First-principles data

A neutral Fe-on-P antisite defect (Fe_P) in W2Fe3P in P63/mmc (36-atom host supercell) was studied in DFT-r2SCAN, where its mean outward relaxation of the nearest neighbours around the defect equals 0.039 Å and its largest displacement of a host atom equals 0.048 Å.